C$_{12}$H$_8$Eu$_2$N$_4$O$_{14}$ in C2/c by r2SCAN+rVV10 => in-plane electron mass 22 m₀, conduction-band density-of-states effective mass 9.1 m₀, conduction-band effective DOS at 300 K 6.9e+20 cm^-3, energy offset of the next same-spin conduction band 0.00 eV, separation between the spin-up and spin-down conduction band minima 3.10 eV, valence-band hole effective mass 4.8 m₀
claudetite (As2O3) in P21/c by r2SCAN+rVV10 => in-plane electron mass 1.2 m₀, conduction-band density-of-states effective mass 1.5 m₀, conduction-band effective DOS at 300 K 4.7e+19 cm^-3, energy separation between the two lowest conduction bands 0.14 eV, valence-band hole effective mass 3.1 m₀, hole mass m$_h$ along the layers 2.8 m₀
Sr$_4$NpN$_4$ in C2/m by r2SCAN+rVV10 => in-plane electron mass 0.68 m₀, conduction-band density-of-states effective mass 1.5 m₀, conduction-band effective DOS at 300 K 4.7e+19 cm^-3, energy offset of the next same-spin conduction band 0.17 eV, valence-band hole effective mass 0.96 m₀, hole mass m$_h$ along the layers 0.72 m₀
ZrGeSeS$_3$ in Cmc2$_1$ by r2SCAN+rVV10 => in-plane electron mass 0.58 m₀, conduction-band density-of-states effective mass 1.5 m₀, conduction-band effective DOS at 300 K 4.4e+19 cm^-3, energy separation between the two lowest conduction bands 0.00 eV, valence-band hole effective mass 0.53 m₀, hole mass m$_h$ along the layers 0.41 m₀
HgB$_{12}$H$_{12}$ in C2/c by r2SCAN => in-plane electron mass 1.3 m₀, conduction-band density-of-states effective mass 2.0 m₀, conduction-band effective DOS at 300 K 7.3e+19 cm^-3, energy separation between the two lowest conduction bands 0.00 eV, valence-band hole effective mass 1.7 m₀, hole mass m$_h$ along the layers 1.1 m₀
PaTeI$_2$ in Cm by r2SCAN+rVV10 => in-plane electron mass 7.6 m₀, conduction-band density-of-states effective mass 8.4 m₀, conduction-band effective DOS at 300 K 6.1e+20 cm^-3, energy offset of the next same-spin conduction band 0.00 eV, separation between the spin-up and spin-down conduction band minima 0.24 eV, valence-band hole effective mass 1.6 m₀
NiZrSnS$_3$ in P2$_1$/m by r2SCAN+rVV10 => in-plane electron mass 0.91 m₀, conduction-band density-of-states effective mass 1.6 m₀, conduction-band effective DOS at 300 K 5.1e+19 cm^-3, energy separation between the two lowest conduction bands 0.34 eV, valence-band hole effective mass 1.2 m₀, hole mass m$_h$ along the layers 0.82 m₀
Ag4SCl2 in P21/m by r2SCAN+rVV10 => in-plane electron mass 0.38 m₀, conduction-band density-of-states effective mass 0.48 m₀, conduction-band effective DOS at 300 K 8.4e+18 cm^-3, energy separation between the two lowest conduction bands 0.72 eV, valence-band hole effective mass 1.7 m₀, hole mass m$_h$ along the layers 1.2 m₀
PdF2 in P21/c by r2SCAN+rVV10 => in-plane electron mass 2.4 m₀, conduction-band density-of-states effective mass 3.6 m₀, conduction-band effective DOS at 300 K 1.7e+20 cm^-3, energy separation between the two lowest conduction bands 0.77 eV, valence-band hole effective mass 3.0 m₀, hole mass m$_h$ along the layers 4.2 m₀
LiBr·2H2O in P21/c by r2SCAN+rVV10 => in-plane electron mass 0.44 m₀, conduction-band density-of-states effective mass 0.44 m₀, conduction-band effective DOS at 300 K 7.2e+18 cm^-3, energy separation between the two lowest conduction bands 1.83 eV, valence-band hole effective mass 3.1 m₀, hole mass m$_h$ along the layers 2.2 m₀
CH8BeF4LiNO in P21/c by r2SCAN+rVV10 => in-plane electron mass 0.80 m₀, conduction-band density-of-states effective mass 1.1 m₀, conduction-band effective DOS at 300 K 2.9e+19 cm^-3, energy separation between the two lowest conduction bands 0.37 eV, valence-band hole effective mass 25 m₀, hole mass m$_h$ along the layers 17 m₀
K$_3$Sn$_5$Cl$_3$F$_{10}$ in Cmcm by r2SCAN+rVV10 => in-plane electron mass 0.72 m₀, conduction-band density-of-states effective mass 1.2 m₀, conduction-band effective DOS at 300 K 3.4e+19 cm^-3, energy separation between the two lowest conduction bands 0.10 eV, valence-band hole effective mass 3.5 m₀, hole mass m$_h$ along the layers 2.4 m₀
C$_{10}$H$_{18}$N$_2$O$_6$Zn$_2$ in P2$_1$/c by r2SCAN+rVV10 => in-plane electron mass 1.3 m₀, conduction-band density-of-states effective mass 1.6 m₀, conduction-band effective DOS at 300 K 5.1e+19 cm^-3, energy separation between the two lowest conduction bands 0.00 eV, valence-band hole effective mass 2.7 m₀, hole mass m$_h$ along the layers 2.4 m₀
TiOBr in Pmmn by r2SCAN+U+rVV10 => in-plane electron mass 1.4 m₀, conduction-band density-of-states effective mass 5.1 m₀, conduction-band effective DOS at 300 K 2.9e+20 cm^-3, energy offset of the next same-spin conduction band 0.32 eV, valence-band hole effective mass 3.7 m₀, hole mass m$_h$ along the layers 2.8 m₀
Cd$_2$P$_2$Se$_6$ in C2/m by r2SCAN+rVV10 => in-plane electron mass 0.17 m₀, conduction-band density-of-states effective mass 0.26 m₀, conduction-band effective DOS at 300 K 3.3e+18 cm^-3, energy separation between the two lowest conduction bands 0.87 eV, valence-band hole effective mass 0.76 m₀, hole mass m$_h$ along the layers 0.55 m₀
PbBiS2Br in P21/m by r2SCAN+rVV10 => in-plane electron mass 0.35 m₀, conduction-band density-of-states effective mass 0.38 m₀, conduction-band effective DOS at 300 K 5.8e+18 cm^-3, energy separation between the two lowest conduction bands 1.22 eV, valence-band hole effective mass 0.93 m₀, hole mass m$_h$ along the layers 0.72 m₀
UTe2Cl2 in C2/m by r2SCAN+rVV10 => in-plane electron mass 0.22 m₀, conduction-band density-of-states effective mass 1.6 m₀, conduction-band effective DOS at 300 K 4.9e+19 cm^-3, energy offset of the next same-spin conduction band 0.19 eV, valence-band hole effective mass 1.3 m₀, hole mass m$_h$ along the layers 1.8 m₀
C$_5$H$_5$N$_2$NaO$_4$ in P$\bar{1}$ by r2SCAN+rVV10 => in-plane electron mass 5.6 m₀, conduction-band density-of-states effective mass 8.8 m₀, conduction-band effective DOS at 300 K 6.6e+20 cm^-3, energy separation between the two lowest conduction bands 0.02 eV, valence-band hole effective mass 4.7 m₀, hole mass m$_h$ along the layers 4.7 m₀
CdV$_2$O$_2$F$_8$ in P$\bar{1}$ by r2SCAN+rVV10 => in-plane electron mass 27 m₀, conduction-band density-of-states effective mass 36 m₀, conduction-band effective DOS at 300 K 5.4e+21 cm^-3, energy separation between the two lowest conduction bands 0.00 eV, valence-band hole effective mass 8.4 m₀, hole mass m$_h$ along the layers 6.2 m₀
peretaite (CaSb$_4$O$_4$(SO$_4$)$_2$(OH)$_2$·2H$_2$O) by r2SCAN+rVV10 => in-plane electron mass 0.86 m₀, conduction-band density-of-states effective mass 1.5 m₀, conduction-band effective DOS at 300 K 4.7e+19 cm^-3, energy separation between the two lowest conduction bands 0.11 eV, valence-band hole effective mass 4.3 m₀, hole mass m$_h$ along the layers 2.9 m₀
Cd2I3Br in Pmm2 by r2SCAN+rVV10 => in-plane electron mass 0.27 m₀, conduction-band density-of-states effective mass 0.27 m₀, conduction-band effective DOS at 300 K 3.6e+18 cm^-3, energy separation between the two lowest conduction bands 1.18 eV, valence-band hole effective mass 1.3 m₀, hole mass m$_h$ along the layers 0.97 m₀
CoPdBr$_4$ in C2/c by r2SCAN+U+rVV10 => in-plane electron mass 1.2 m₀, conduction-band density-of-states effective mass 2.8 m₀, conduction-band effective DOS at 300 K 1.1e+20 cm^-3, energy offset of the next same-spin conduction band 0.03 eV, valence-band hole effective mass 3.8 m₀, hole mass m$_h$ along the layers 2.8 m₀
Na(NO$_3$)$_2$(O$_2$) in P$\bar{1}$ by r2SCAN+rVV10 => in-plane electron mass 30 m₀, conduction-band density-of-states effective mass 20 m₀, conduction-band effective DOS at 300 K 2.3e+21 cm^-3, energy offset of the next same-spin conduction band 1.37 eV, valence-band hole effective mass 6.3 m₀, hole mass m$_h$ along the layers 8.2 m₀
CaPaBr6 in C2/m by r2SCAN+rVV10 => in-plane electron mass 4.3 m₀, conduction-band density-of-states effective mass 6.7 m₀, conduction-band effective DOS at 300 K 4.4e+20 cm^-3, energy offset of the next same-spin conduction band 0.02 eV, separation between the spin-up and spin-down conduction band minima 0.48 eV, m$_{dh}$* 22 m₀
InGaS$_3$ in P1 by r2SCAN+rVV10 => in-plane electron mass 0.25 m₀, conduction-band density-of-states effective mass 0.26 m₀, conduction-band effective DOS at 300 K 3.3e+18 cm^-3, energy separation between the two lowest conduction bands 1.28 eV, valence-band hole effective mass 5.3 m₀, hole mass m$_h$ along the layers 4.5 m₀
LiRhI$_4$ in C2/m by r2SCAN+rVV10 => in-plane electron mass 0.82 m₀, conduction-band density-of-states effective mass 4.6 m₀, conduction-band effective DOS at 300 K 2.4e+20 cm^-3, energy separation between the two lowest conduction bands 0.37 eV, valence-band hole effective mass 0.84 m₀, hole mass m$_h$ along the layers 0.65 m₀
TmPaS$_4$ in P2/m by r2SCAN+rVV10 => in-plane electron mass 4.2 m₀, conduction-band density-of-states effective mass 10 m₀, conduction-band effective DOS at 300 K 8.2e+20 cm^-3, energy separation between the two lowest conduction bands 0.00 eV, valence-band hole effective mass 1.0 m₀, hole mass m$_h$ along the layers 0.87 m₀
ordered FeTe$_{0.75}$Se$_{0.25}$ in Cmm2 by r2SCAN+rVV10 => in-plane electron mass 2.1 m₀, conduction-band density-of-states effective mass 3.7 m₀, conduction-band effective DOS at 300 K 1.8e+20 cm^-3, energy offset of the next same-spin conduction band 0.00 eV, valence-band hole effective mass 1.3 m₀, hole mass m$_h$ along the layers 0.88 m₀
InI$_2$F in Immm by r2SCAN+rVV10 => in-plane electron mass 0.53 m₀, conduction-band density-of-states effective mass 0.74 m₀, conduction-band effective DOS at 300 K 1.6e+19 cm^-3, energy separation between the two lowest conduction bands 4.76 eV, valence-band hole effective mass 1.4 m₀, hole mass m$_h$ along the layers 1.1 m₀
PuHCl$_4$ in P$\bar{1}$ by r2SCAN+rVV10 => in-plane electron mass 28 m₀, conduction-band density-of-states effective mass 12 m₀, conduction-band effective DOS at 300 K 1.1e+21 cm^-3, energy offset of the next same-spin conduction band 0.00 eV, separation between the spin-up and spin-down conduction band minima 1.62 eV, hole mass m$_h$ along the layers 47 m₀
NaTiBr4 in P2/m by r2SCAN+U+rVV10 => in-plane electron mass 12 m₀, conduction-band density-of-states effective mass 12 m₀, conduction-band effective DOS at 300 K 1.1e+21 cm^-3, energy offset of the next same-spin conduction band 0.00 eV, separation between the spin-up and spin-down conduction band minima 0.61 eV, valence-band hole effective mass 4.5 m₀
YbBr$_3$ in C2/m by r2SCAN+rVV10 => in-plane electron mass 18 m₀, conduction-band density-of-states effective mass 8.5 m₀, conduction-band effective DOS at 300 K 6.2e+20 cm^-3, energy offset of the next same-spin conduction band 4.27 eV, valence-band hole effective mass 2.1 m₀, hole mass m$_h$ along the layers 1.7 m₀